Calculated properties

compound; case; method; remark; core-level Zr 3d5/2 binding-energy shift (relative to the substrate's own line) [eV]
clean (-111) face of ZrO2 in the monoclinic phase; "surface Zr atom (bonded to 6 O and H; 1.1 Å below the adsorbate-free surface's top heavy atom) beside intact adsorbed SiH2(NEt2)2, at a coverage of 0.75/nm²"; PBEsol ΔSCF on r²SCAN+rVV10 geometries; "its lab check passed, but had no case like this; less sure for a transition metal in a compound"; 0.04